Simulation summary

TiZrGe [P6̄2m]
functional: TPSS
mean atomic volume: 17.8 A^3/atom

Ag2GeSTe2 [Cmc21]
functional: DFT-PBEsol
mean atomic volume: 27.0 A^3/atom

Al₃GaP₂As₂ [Pmm2], P = 4.5 GPa
functional: DFT-HSE06
mean atomic volume: 20.6 A^3/atom

Mg2Cd4Se5Te [P3m1]
functional: r²SCAN+SOC
ΔH_f: -0.94 eV atom⁻¹

GaNaCs₂I₄ [P2/m]
functional: PET-OMat-S (machine-learned potential)
lowest ω_opt(Γ) (< 0 if imaginary): 19.66 cm-1

EuPtSn2Si [I4mm]
functional: DFT-HSE06
N(E) within ~0.2 eV of E_F: 0.224 states/eV per atom
spin polarization ratio near the Fermi energy: 3.07 %
Hill-averaged shear modulus G_H: 40.19 GPa
Young's modulus E in the Hill approximation: 103.5 GPa
second-order elastic constant C11: 131.2 GPa
second-order elastic constant C12: 46.26 GPa

RhTiHf₂ [P4/mmm], fixed Hf₂ZrRh cell
functional: DFT (LDA)
remark: doubtful
mean magnitude of the group velocity on the Fermi surface: 2.508 10⁵ m/s

Cs2LaLuS4 [P-3m1]
functional: DFT-r2SCAN
mean atomic volume: 30.3 A^3/atom